Simulation summary

Formula & Space group & Case & Functional & Remark & Result \\
\hline
sodium thallium cadmium telluride NaTlCdTe2 & C2/m & neutral Li(i), supercell of 30 atoms & r²SCAN & - & calculated widest gap in the density of states around EF 1.362 eV; calculated ε(lowest unoccupied) − ε(highest occupied) 0.000 eV \\
Sn6AsTe3S2 (010) surface & C2/m & 6.4 Å thick film & r²SCAN & - & electron work function 4.45 eV \\
ilmenite CdSnO3 & R-3 & Ta(Cd), site fraction 1/8 & r²SCAN & - & substitutional energy -1.05 eV \\
Ba2NH & P-3m1 & C substituting for N, 1 in 9 & GGA-PBEsol & - & substitutional energy 3.96 eV \\
CaMgAuIn intermetallic & Cmc2_1 & - & HSE & - & electronic density of states near the Fermi level (within about 0.2 eV) 0.337 states/eV per atom \\
Pd5Au intermetallic & Cmmm & - & SG4 & - & electronic density of states near the Fermi level (within about 0.2 eV) 1.846 states/eV per atom \\
Co9Ag7 & P3m1 & - & WC & doubtful: it includes the strain energy of another functional's geometry & E_form 0.31 eV per atom \\
La3Ni2N3P2 & I4/mmm & - & r2SCAN+rVV10 & - & electronic density of states near the Fermi level (within about 0.2 eV) 0.316 states/eV per atom \\
NbV4Mn5 intermetallic & P4/mmm & (101) facet, 11.3 Å thick film & HSEsol & doubtful: it includes the strain energy of another functional's geometry & surface energy per unit area 3.97 J/m2 \\
AgBiF4 & I41md & - & GGA-PBEsol & - & calculated widest gap in the density of states around EF 2.907 eV; calculated ε(lowest unoccupied) − ε(highest occupied) 2.907 eV \\
Ta5W & Cmmm & neutral Ta vacancy (next to 12 Ta and 2 W), 24-atom cell & r²SCAN & - & electronic density of states near the Fermi level (within about 0.4 eV) 1.036 states/eV per atom \\
Y8C4Bi & C2/m & neutral C vacancy (site 1 of 2), 26-atom cell & OFR2 & - & electronic density of states near the Fermi level (within about 0.4 eV) 0.824 states/eV per atom \\